Q: What does SOGGA11 give for hexagonal calcium molybdenum nitride (CaMoN$_2$) (space group P6$_3$/mmc)?
A: The volume is 11.2 Å³ per atom.

Task: estimate the DFT-r2SCAN result for tetragonal sodium monouranate (space group I4/mmm) (remark: without LO-TO splitting).
Answer: top optical phonon 738 cm⁻¹

Q: What does DFT-HSE06 give for cubic double perovskite Sr2MnWO6?
A: The theoretical band gap is 2.08 eV.

Q: What does DFT-HSE06 give for tetragonal nickel copper silicide (Ni$_2$CuSi) (space group I4/mmm)?
A: The theoretical band gap is 0.00 eV.

Q: What does r²SCAN+D3(BJ)-ATM give for bromellite (beryllium monoxide) (shear strain of +6.75% between the [1$\bar{1}$00] and [11$\bar{2}$0] directions)?
A: The static permittivity is 6.9.
In the lab, unstrained BeO (P63mc) shows a static permittivity of 6.7 (ceramic).

Q: What does DFT-PBEsol give for triclinic ordered Mo$_{0.25}$W$_{0.75}$O$_3$ (space group P1) (remark: doubtful)?
A: The hole mass (harmonic mean over directions) is 1.728 m_e.

Q: What does PET-OMat-S (machine-learned potential) give for SrLaO4 (space group Cm) (+2.25% biaxial strain in the (100) plane, other dimensions held) (remark: without LO-TO splitting)?
A: The top optical phonon is 1053 cm⁻¹.

Task: estimate the r²SCAN+D4 result for Cs2CaCl4 (space group I4/mmm).
Answer: lowest optical phonon at the zone centre (negative if imaginary) 39.44 cm⁻¹, mean electronic relative permittivity 2.478, long-wavelength refractive index (mean over directions) 1.574 and birefringence (extraordinary less ordinary index) 0.001

Task: estimate the optB88-vdW result for cubic AgTeF$_6$ (space group Fm$\bar{3}$m).
Answer: density of states within about 0.2 eV of the Fermi level 0.161 states/eV per atom

Task: estimate the B3PW91 result for tetragonal beryllium cadmium selenide (BeCdSe$_2$) (space group P$\bar{4}$m2) (+1% biaxial (001) strain at constant perpendicular cell length).
Answer: theoretical smallest direct gap 2.767 eV

Q: What does DFT-PBEsol give for monoclinic CaPtAs$_2$O$_8$ (space group C2/m)?
A: The theoretical band gap is 1.50 eV.

Task: estimate the DFT (LDA) result for TaNb5N3 (space group Cm) (remark: doubtful: it includes the strain energy of another functional's geometry).
Answer: energy of formation -1.22 eV per atom